Computed values

formula, case, theory, remark, initial-state energy (molecule next to the bond) referenced to the free gas and the bare glass [eV]
hydrogenated amorphous silicon carbonitride (SiCN:H) with 21% H (modelled as Si46N32C26H28), "reaction Si-N + H2 → Si-H + H-N of one molecule with one Si-N bond, at one 1.87 Å bond picked for a low transition state, with the attacked Si bonded to 3 N and 1 C, and the leaving N to 3 Si at angles of 108° and 133° to the bond", PBE0-D3(BJ) on r2SCAN+rVV10 geometries, not checked against measurements; the glass is a bond-switching model; this glass's gap and easiest reactions may be those of defects, 0.80
amorphous GeSe, "reaction Ge-Ge + HCl → Ge-Cl + H-Ge of one molecule with one Ge-Ge bond, at one 2.6 Å bond picked for a low transition state, with the attacked Ge bonded to 3 Se and 1 Ge, and the leaving Ge to 2 Se and 1 Ge at angles of 92° and 93° to the bond", r2SCAN on r2SCAN+rVV10 geometries, not checked against measurements; a learned potential made the glass, 0.33
non-crystalline SiOCN with 11 atom % H (represented by Si40O40N18C10H14), "reaction Si-C + CH3OH → Si-OCH3 + H-C of one molecule with one Si-C bond, at one 1.98 Å bond picked for a low transition state and for a low product, with the attacked Si bonded to 2 O, 1 N and 1 C, and the leaving C to 2 H and 2 Si at angles of 97°, 109° and 140° to the bond", PBE0-D3(BJ) on r2SCAN+rVV10 geometries, not checked against measurements; the glass is a bond-switching model, 0.27
vitreous Zn2SiO4, "reaction Zn-O + H2 → Zn-H + H-O of one molecule with one Zn-O bond, at one 3.4 Å bond picked for a low transition state, with the attacked Zn bonded to 3 O, and the leaving O to 1 Si and 1 Zn at angles of 107° and 120° to the bond", r2SCAN+rVV10, not checked against measurements; a learned potential made the glass; other bonds change too; the search is unsure in glasses with a metal; counted from a lower form of the glass, -0.10
vitreous As2Se3, "reaction As-As + H2 → As-H + H-As of one molecule with one As-As bond, at one 2.54 Å bond picked as typical, with the attacked As bonded to 2 Se and 1 As, and the leaving As to 2 Se and 1 As at angles of 86° and 96° to the bond", PBE0-D3(BJ) on r2SCAN+rVV10 geometries, not checked against measurements; a learned potential made the glass, 0.09
vitreous Zr2Al2O7, "reaction Al-O + H2 → Al-H + H-O of one molecule with one Al-O bond, at one 1.73 Å bond picked as typical, with the attacked Al bonded to 4 O, and the leaving O to 2 Al and 1 Zr at angles of 117° and 130° to the bond", r2SCAN on r2SCAN+rVV10 geometries, not checked against measurements; a learned potential made the glass; other bonds change too; the search is unsure in glasses with a metal, 1.40
amorphous InGaZnO4, "reaction Zn-O + H2S → Zn-SH + H-O of one molecule with one Zn-O bond, at one 2 Å bond picked for a low transition state, with the attacked Zn bonded to 4 O, and the leaving O to 1 Ga, 2 Zn and 1 In at angles of 111°, 120° and 122° to the bond", PBE0-D3(BJ) on r2SCAN+rVV10 geometries, not checked against measurements; a learned potential made the glass; other bonds change too; the search is unsure in glasses with a metal, 1.49
vitreous Si2N2O, "reaction Si-N + CH3OH → Si-OCH3 + H-N of one molecule with one Si-N bond, at one 1.75 Å bond picked as typical, with the attacked Si bonded to 1 O and 3 N, and the leaving N to 3 Si at angles of 87° and 134° to the bond", r2SCAN+rVV10, not checked against measurements; a learned potential made the glass; other bonds change too, -0.70
vitreous GeO2, "reaction Ge-O + HBr → Ge-Br + H-O of one molecule with one Ge-O bond, at one 1.76 Å bond picked as typical, with the attacked Ge bonded to 4 O, and the leaving O to 2 Ge at an angle of 116° to the bond", r2SCAN+rVV10, not checked against measurements; a learned potential made the glass, -0.06
vitreous SrTiO3, "reaction Sr-O + NH3 → Sr-NH2 + H-O of one molecule with one Sr-O bond, at one 2.41 Å bond picked for a low transition state, with the attacked Sr bonded to 7 O, and the leaving O to 2 Ti and 1 Sr at angles of 106° and 159° to the bond", rev-vdW-DF2 on r2SCAN+rVV10 geometries, not checked against measurements; a learned potential made the glass; other bonds change too; the search is unsure in glasses with a metal, -0.19
hydrogenated amorphous silicon-carbon alloy (a-SiC:H) with 42 at.% H (model composition Si40C44H60), "reaction Si-C + CH3OH → Si-OCH3 + H-C of one molecule with one Si-C bond, at one 1.88 Å bond picked for a low transition state, with the attacked Si bonded to 4 C, and the leaving C to 4 Si at angles of 85°, 119° and 137° to the bond", r2SCAN on r2SCAN+rVV10 geometries, not checked against measurements; the glass is a bond-switching model, 0.11
"amorphous SiOC (9 at.% C, no H, modeled as Si42C10O64)", "reaction Si-C + H2S → Si-SH + H-C of one molecule with one Si-C bond, at one 1.94 Å bond picked for a low transition state, with the attacked Si bonded to 3 O and 1 C, and the leaving C to 4 Si at angles of 106°, 110° and 114° to the bond", r2SCAN on r2SCAN+rVV10 geometries, not checked against measurements; the glass is a bond-switching model, -0.19